Computed values

HgWO4 (C2/c) by r²SCAN, with faces that a learned potential relaxed and DFT didn't => nanoparticle formation energy ΔE_f at a size of 5 nm, using slab models relaxed only with a machine-learned interatomic potential -1.632 eV per atom
Nb3TiO6 (R-3) by r²SCAN, with faces that a learned potential relaxed and DFT didn't => nanoparticle formation energy ΔE_f at a size of 5 nm, using slab models relaxed only with a machine-learned interatomic potential -2.664 eV per atom